DFT results

| crystal | symmetry | case | method | remark | substitution energy [eV] |
|---|---|---|---|---|---|
| CsC | No. 62 | P replacing C (P_C) (6-fold site), 1/16 substitution | HSE06 | - | 0.4 |
| ikunolite (Bi4S3) | - | Te replacing S (Te_S) (6-fold site), 1/12 substitution | r²SCAN | doubtful: it includes the strain energy of another functional's geometry | 0.8 |